Computed values

Within r²SCAN-D4/SMD//B3LYP-D4, the aqueous reaction of water with the SiGe model cluster GeH(GeH$_{3}$)(SiH$_{3}$)-SiH$_{3}$ that breaks the Ge–Si bond (3 further explicit waters, in pure water, direct path with no adduct) (remark: this method missed its lab check) is found to have a Gibbs free energy of association of the separated reactants into the reactant complex at 25 °C of 18.9 kJ mol⁻¹, a free energy of activation for step 1 (Ge-Si bond rupture with Ge-O bond formation) relative to the separate reactants at 25 °C of 200.6 kJ mol⁻¹, a relative Gibbs energy ΔG of the intermediate (bond cleaved, incoming group bound to the central atom, 25 °C, separated reactants as zero) of 188.1 kJ mol⁻¹ and a relative Gibbs energy of the post-reaction complex (25 °C, separated reactants as zero) of 36.8 kJ mol⁻¹.